Simulation summary

bare W(110), (cyclopentadienyl)tris(dimethylamido)hafnium adsorbed on a full inhibitor layer of benzenethiol (bound by PhSH → C6H5* + S* + ½ H2; 2.0 per nm²), less one molecule per cell,, 1.48 nm² cell, gas at 10 Pa by transition-state theory on r2SCAN+rVV10 (remark: not checked against measurements; with estimated vibrations) => log10 θeq of the intact molecule at 250 °C, neglecting reactions -2.0
amorphous SiO2 with 4.1 OH groups/nm², intact adsorbed SiMe3(NMe2), surface coverage 0.69 nm⁻² by r2SCAN on r2SCAN+rVV10 geometries (remark: one small patch, and a learned potential made the glass; the surface is metastable, as it has a lower form) => change in vacuum level on adsorption (after minus before) -0.49 eV
gaseous LaFCl2, name: dichlorofluorolanthanum by binary-encounter-Bethe (BEB) theory on Hartree-Fock orbitals with an ωB97M-V threshold (remark: not checked against measurements; Hartree-Fock's electronic state may differ from DFT's) => Maxwellian electron-impact ionization rate coefficient at Te = 2 eV 2.1e-16 m³/s, Maxwellian electron-impact ionization rate coefficient at Te = 3 eV 2.1e-15 m³/s, Maxwellian electron-impact ionization rate coefficient at Te = 5 eV 1.5e-14 m³/s, Maxwellian electron-impact ionization rate coefficient at Te = 10 eV 8e-14 m³/s
dissociative electron capture by gaseous AuF2 to give AuF + F⁻ by PBE0-D3(BJ)//ωB97X-D3(BJ) (remark: not checked against measurements; includes a large, rough spin-orbit shift) => thermochemical threshold at 0 K -0.12 eV